Calculated properties

Tl2CeCu2Se4 in No. 12 was studied in HSE06, where its magnetization M equals 0.00 μB per atom.
Within r2SCAN+rVV10, Ba4Ta6O19 in I23 is found to have a magnetization M of 0.00 μB per atom.
chromium antimonate (CrSbO4) in No. 109 was studied in r2SCAN, where its magnetization M equals 0.00 μB per atom.
LiBeP in No. 129 was studied in HSE06, where its magnetization M equals 0.00 μB per atom.
Within r2SCAN+rVV10, Sn3Sb4 in R-3m is found to have a magnetization M of 0.00 μB per atom.
TiPtSi in Pnma was studied in r2SCAN, where its magnetization M equals 0.00 μB per atom.
Within r2SCAN+U, SrCu2O2 in I41/amd is found to have a magnetization M of 0.00 μB per atom.
Within r2SCAN, L21 Pd2TiIn is found to have a magnetization M of 0.00 μB per atom.
CsMoBr6 in No. 166 was studied in r2SCAN+U+rVV10 (remark: the magnetic order is undecided), where its magnetization M equals 0.12 μB per atom.
Within r2SCAN, TiMoAs2 in No. 26 is found to have a magnetization M of 0.00 μB per atom.
Within HSE06, BeCdSi2P4 in No. 82 is found to have a magnetization M of 0.00 μB per atom.
Within r2SCAN+rVV10, Hf3AlN in No. 63 is found to have a magnetization M of 0.00 μB per atom.
Cu2MgGeSe4 in No. 31 was studied in r2SCAN, where its magnetization M equals 0.00 μB per atom.
Within r2SCAN, La3Cr2N6 in I4/mmm is found to have a magnetization M of 0.00 μB per atom.
Within r2SCAN, WSn2 in Fddd is found to have a magnetization M of 0.00 μB per atom.
Within r2SCAN, Sc2InAl2 in No. 65 is found to have a magnetization M of 0.00 μB per atom.
Within r2SCANh, trimanganese tellurate (Mn3TeO6) in No. 148 is found to have a magnetization M of 0.00 μB per atom.
Within PBEsol, V3Cr2B6 in No. 65 is found to have a magnetization M of 0.00 μB per atom.
Within r2SCAN, Hf2MoIr in No. 225 is found to have a magnetization M of 0.00 μB per atom.
Within r2SCAN, NdPd2O4 in No. 88 (remark: 4f moments left out) is found to have a magnetization M of 0.00 μB per atom.
Within B3LYP, ordered Mg0.5Cd0.25Zn0.25O in No. 121 is found to have a magnetization M of 0.00 μB per atom.
Within vdW-DF-cx, Cs2GeAs2 in No. 72 is found to have a magnetization M of 0.00 μB per atom.
Within r2SCANh, Sr2GaGeP in No. 11 is found to have a magnetization M of 0.00 μB per atom.
Cs2LiNbSe4 in No. 70 was studied in r2SCAN+rVV10, where its magnetization M equals 0.00 μB per atom.
K2Mn3Br8 in R-3m was studied in r2SCAN+U+rVV10 (remark: the magnetic order is undecided), where its magnetization M equals 1.15 μB per atom.
Li2SnTeO6 in No. 34 was studied in r2SCAN+rVV10, where its magnetization M equals 0.00 μB per atom.
chalcopyrite BeSnAs2 was studied in r2SCAN+rVV10, where its magnetization M equals 0.00 μB per atom.
MgAl5O8 in No. 216 was studied in r2SCAN, where its magnetization M equals 0.00 μB per atom.
Within HSEsol, CdAuO2 in P-1 is found to have a magnetization M of 0.00 μB per atom.
Within r2SCAN, Ba2PdGe3 in No. 69 is found to have a magnetization M of 0.00 μB per atom.
Within r2SCAN, ordered Mg0.25Cd0.25Zn0.5S in No. 82 is found to have a magnetization M of 0.00 μB per atom.
Within HSE06+D3, ordered Sb2Te1.5Se1.5 in No. 8 is found to have a magnetization M of 0.00 μB per atom.